Simulation summary

Formula  Symmetry  Functional  Elastic tensor component C44 [GPa]  Elastic tensor component C55 [GPa]  Elastic tensor component C66 [GPa]  Elastic tensor component C15 [GPa]  Elastic tensor component C25 [GPa]  Elastic tensor component C35 [GPa]
C14H18BrNOS  P21  r2SCAN+rVV10  4.3  5.1  4.7  3.6  0.3  1.0